| Crystal | Space group | System | Theory | Result | experimental value |
|---|---|---|---|---|---|
| Sc3SbSe2 | Immm | at 0.5 GPa | PBEsol | lowest optical phonon at the zone centre (negative if imaginary) 66.19 cm⁻¹ | - |
| Ga2Te5 | I4/m, No. 87 | +2.25% [100] uniaxial strain, lateral dimensions fixed | HSE12 | lowest optical phonon at the zone centre (negative if imaginary) 62.93 cm⁻¹ | - |
| Zn5MgS4Te2 | P3m1, No. 156 | - | PET-MAD-S 1.6 (machine-learned potential) | lowest optical phonon at the zone centre (negative if imaginary) 25.52 cm⁻¹; mean lattice thermal conductivity at 300 K 7.084 W/(m K); lattice thermal conductivity across the c axis at 300 K 8.332 W/(m K); lattice thermal conductivity along the c axis at 300 K 4.588 W/(m K); mean lattice thermal conductivity at 300 K with a single isotope of each element 7.338 W/(m K) | - |
| CaAgSeCl | R-3m | +3% biaxial strain in the (0001) plane, other dimensions held | HSE06+D3 | lowest optical phonon at the zone centre (negative if imaginary) 39.18 cm⁻¹ | - |
| Cd2YPO6 | R-3, No. 148 | - | HSE06 | lowest optical phonon at the zone centre (negative if imaginary) 62.54 cm⁻¹ | - |
| Al2Ga2BAs5 | R3m, No. 160 | - | PBEsol | lowest optical phonon at the zone centre (negative if imaginary) 43.90 cm⁻¹ | - |
| Lu2O3 | Pbcn | - | r2SCAN | lowest optical phonon at the zone centre (negative if imaginary) 74.79 cm⁻¹; mean electronic relative permittivity 4.113; long-wavelength refractive index (mean over directions) 2.028 | Lu2O3 (Ia-3): electronic permittivity = 4, refractive index = 1.9349 (at 589 nm) |
| Zr4Ti2B3C | C2, No. 5 | with the lattice vectors of Hf2Zr4B3C | r2SCAN | lowest optical phonon at the zone centre (negative if imaginary) 139.4 cm⁻¹ | - |